| formula | symmetry | system | method | result |
|---|---|---|---|---|
| Ac2AlTiO6 | I4/mmm | - | r²SCAN+U | bulk elastic modulus 190 GPa |
| YNiSi2 | Immm | - | DFT (r2SCAN) | density ρ 5.23 g/cm3; E_hull (compound itself excluded from the hull) 91 meV atom⁻¹; atomisation energy per atom 5.31 eV per atom; D(EF) 0.35 per eV per atom |
| rubidium triiodide | Pa-3, cubic | - | r²SCAN+rVV10 | atomic volume 45.3 Å^3/atom |
| rocksalt cesium fluoride | - | - | DD-r²SCANH with spin-orbit coupling | excess of the smallest direct bandgap over the fundamental bandgap at the DD-r2SCANH level 0.05 eV |
| CrPSe3 | C2/m, monoclinic | - | DFT (r2SCAN) | net magnetization 0.00 μB per atom |
| FeNiSb2 | P-3m1, trigonal | - | r²SCAN+rVV10 | atomic volume 17.9 Å^3/atom |
| NaGaCl4 | P212121 | - | r²SCAN+rVV10 | atomic volume 24.9 Å^3/atom |
| Rb3Mg4Sb5O18 | C2, monoclinic | ISPIN = 1 | r²SCAN+rVV10 | ΔHf -2.06 eV per atom |
| CsLiCdS2 | P3m1, trigonal | - | DFT (r2SCAN) | net magnetization 0.00 μB per atom |
| Ca7As3 | P6_3mc, hexagonal | - | DFT (PBE) | calculated band gap 0.00 eV |
| vanadium tetrabromide | P2/m, monoclinic | - | r²SCAN+rVV10 | ΔHf -0.93 eV per atom |
| Ba2Fe2OSe2F2 | I4/mmm, tetragonal | - | DFT (r2SCAN) | calculated smallest direct gap 0.85 eV |
| cubic Rb2GeF6 | Fm-3m | - | hybrid DFT (HSE06) | calculated smallest direct gap 8.76 eV |
| NaLaRu2O6 | R32 | - | DFT (r2SCAN) | net magnetization 0.40 μB per atom |
| LiCr2H6 | P4_2/mnm, tetragonal | - | DFT (r2SCAN) | site magnetic moment (max.) 2.44 μ_B; spontaneous magnetization 0.00 T; energetic preference for ferromagnetism over the lowest-lying alternative ordering -10 meV per magnetic atom |
| KNaBe2F6 | C2/c, monoclinic | - | TASK | calculated difference between the minimum direct gap and the fundamental gap with the TASK functional 0.00 eV |
| HgCdOCl2 | P3m1, trigonal | - | rev-vdW-DF2 | density ρ 5.75 g/cm3; E_hull (compound itself excluded from the hull) 106 meV atom⁻¹ |
| KPdCrF6 | P-31c, trigonal | - | r²SCAN+U fit to orders, Monte Carlo | Curie temperature TC by total-energy mapping 12 K |
| KBaSb | F-43m, cubic | - | DFT (r2SCAN) | net magnetization 0.00 μB per atom |
| RbBaTa2S6 | P-3m1 | - | DFT (r2SCAN) | density ρ 5.21 g/cm3; E_hull (compound itself excluded from the hull) 14 meV atom⁻¹; atomisation energy per atom 5.21 eV per atom |
| NaCu4As2 | R-3m, rhombohedral | - | DFT (r2SCAN) | atomic volume 16.2 Å^3/atom |
| FeRuF6 | P2_1/c, monoclinic | - | r²SCAN+rVV10 | density ρ 4.74 g/cm3; E_hull (compound itself excluded from the hull) 3 meV atom⁻¹; atomisation energy per atom 4.37 eV per atom |
| S2O3Br3Cl | P-1, triclinic | - | r²SCAN+D4 | net magnetization 0.00 μB per atom |
| TiVO4 | I-4m2, tetragonal | double counting: following, kelvin: 600 | PBEsol+DMFT at 600 K, paramagnetic | band gap of the paramagnetic state from DMFT 0.0 eV; largest PM-state long-lived site magnetic moment along one axis calculated with DMFT 0.9 μ_B; highest DMFT-calculated instantaneous local moment along the quantization axis 1.54 μ_B |